CuAl2-type Ta2Ni (I4/mcm), +2% biaxial strain in the (100) plane by rev-vdW-DF2 → density of states within about 0.2 eV of the Fermi level 1.006 states/eV per atom, energy relative to the unstrained cell 11.24 meV/atom, mean in-plane stress, positive in tension 5.824 GPa
tetragonal ordered Ta0.5Nb0.5Pd (P4/mmm, no. 123) by DFT-LDA → lowest optical phonon at the zone centre (negative if imaginary) 100.9 cm⁻¹